Simulation summary

With DFT (r2SCAN), we obtain for SrBaF2 (R-3m) (-1.5% isotropic strain within the (0001) plane) (remark: without LO-TO splitting) a highest-frequency Γ mode without LO–TO splitting of 282 cm-1.
Calculations on KLiSO4 (I-4) with DFT-PBEsol yield a CBM effective mass of 0.62 m_0.